Computed values

1. pristine (1̄11) facet of m-HfO₂, F atom (in C5HF6O2; bonded to C; F-C 1.33 Å; one of 2 alike) of reacted hexafluoroacetylacetone (enol) (split into C5HF6O2 (on Hf) and H (on O)), adsorbed at an areal density of 0.76/nm²: r2SCAN ΔSCF on r2SCAN+rVV10 geometries (remark: not checked against measurements; other products may be lower) chemical shift ΔEb of the F 1s photoelectron line against C-bonded F (1.34 Å from its heavy-atom neighbour) in hexafluoroacetylacetone vapour -0.47 eV, initial-state part of the F 1s shift (relative to F bonded to C in gaseous Hhfac, 1.34 Å from its heavy neighbour) 0.64 eV, final-state (screening) part of the F 1s shift (relative to F bonded to C in gaseous Hhfac, 1.34 Å from its heavy neighbour) -1.11 eV
2. amorphous SiO2 with 4.1 OH per nm², F atom (in a molecule with no bond to the surface; bonded to C; one of 6 alike) of intact adsorbed hexafluoroacetylacetone (enol), coverage 0.69 per nm²: HSE06 ΔSCF on r2SCAN+rVV10 geometries (remark: not checked against measurements; one small patch, and a learned potential made the glass; the surface is metastable, as it has a lower form) chemical shift ΔEb of the F 1s photoelectron line against C-bonded F (1.34 Å from its heavy-atom neighbour) in hexafluoroacetylacetone vapour -0.69 eV
3. hydroxylated α-Al₂O₃ (0001) facet with bridge-bonded OH at a surface concentration of 15.3/nm², F atom (bonded to B; accepting 2 H bonds from O; one of 3 alike) of intact adsorbed BF3, adsorbed at an areal density of 0.73/nm²: r2SCAN ΔSCF on r2SCAN+rVV10 geometries (remark: not checked against measurements) F 1s CLS vs. B-bonded F in gas-phase BF₃ -4.22 eV, initial-state term of ΔEB(F 1s) relative to F attached to B in BF₃ gas -2.66 eV, final-state relaxation contribution to the F 1s chemical shift from fluorine bonded to boron in the free BF₃ molecule -1.56 eV
4. Si-I, F–Zn complex (Fᵢ–Zn_Si), charge -1, atom: F with 1 Si at 1.63 Å and 1 Zn at 2.06 Å, part of the defect: r2SCAN ΔSCF (remark: such values missed their lab check, which had only other elements; one k-point can split like atoms by about 0.3 eV) F 1s core-level shift with respect to the fluorine interstitial in the +1 charge state -2.32 eV, F 1s initial-state CLS vs. F_i (q = +1) -2.37 eV, final-state component of the F 1s CLS (vs. F_i with q = +1) 0.05 eV